Calculated properties

Calculations on Ag3Pd/Pd(111), 180 °C, 10000 Pa with PBE (remark: counted from water less hydrogen) yield a ΔE(O*) of 1.96 eV.